Computed values

a hydrogen-like model (on r2SCAN's band mass) run on orthorhombic Ge4Se3S [Pmn2_1], Cu incorporated on the Ge sublattice (remark: a hydrogen-like estimate) finished: acceptor ionization energy ΔEA from the valence band edge = 0.00 eV, deepest defect transition level, from the nearer of the VBM and CBM = 0.00 eV
r²SCAN run on tetragonal KCuO [I4/mmm] finished: mass density = 3.36 g/cm3, energy relative to competing phases = -60 meV/atom, atomization energy per atom = 3.62 eV per atom [observed: KCuO (KAgO type, I-4m2): density 3.32 g/cm³ (X-ray density)]
r2SCAN+rVV10 run on orthorhombic TiNi2Cu [Pmmn] finished: net magnetization = 0.0 μB per atom
r²SCAN run on orthorhombic YCoAl2 [Cmcm], neutral vacant Co site finished: M_tot(with vacancy) − M_tot(pristine) = 0.00 Bohr magnetons